{"formula": "orthorhombic LaRhIn2(112) slab", "sg": "Cmcm", "xc": "r2SCAN+rVV10", "workfunction [eV]": 3.83}
{"formula": "Au2HfAl", "sg": "Fm-3m", "case": "(211) surface", "xc": "r2SCAN+rVV10", "workfunction [eV]": 4.23}